AuInSn2 (#187)
functional: LDA
density of states within about 0.4 eV of the Fermi level: 0.455 states/eV per atom

hexagonal Ag2O (P-3m1), Hg substituting for Ag, 1 in 18
functional: PBEsol
density of states within about 0.4 eV of the Fermi level: 0.524 states/eV per atom